First-principles data

reaction Co(tmeda)Cl* + Al(C2H5)3Cl* → Co(tmeda)(C2H5)Cl* + Al(C2H5)2Cl* on Al/Co-terminated CoAl(110), tmeda: tetramethylethylenediamine by RPBE//rev-vdW-DF2 (remark: the program warned about an electronic state; only an estimate, as no saddle converged) => E_a relative to separately adsorbed reactants 2.15 eV
NiHCl + H → NiCl + H2 reaction with all species adsorbed on Ni(111) by rev-vdW-DF2 (remark: this method missed its lab check) => E_a relative to separately adsorbed reactants 1.06 eV
reaction Ti(CH3)2Cp2* + H* → Ti(CH3)Cp2* + CH4* on Si-terminated C49-TiSi2(021) (axes a < c < b) by RPBE//rev-vdW-DF2 (remark: the saddle is only one stage's, and another may be higher; the barrier may be far too high, as the path may not begin at the reactant's lowest pose; DFT didn't follow the whole path) => E_a relative to separately adsorbed reactants 0.93 eV
reaction Rh(acac)(CO)2* + O* → Rh(acac)(CO)* + CO2* on Rh(211) precovered with 7.9 O per nm², 1.78 nm² cell, acac: acetylacetonate by RPBE//rev-vdW-DF2 (remark: the surface itself rearranges; the layer rearranges into a higher form than its reference, and a lower one may exist; the barrier may be too high, as the path starts above the reactants' lowest state; the barrier may be too low, as DFT didn't follow the whole path; DFT didn't follow the whole path) => E_a relative to separately adsorbed reactants 3.30 eV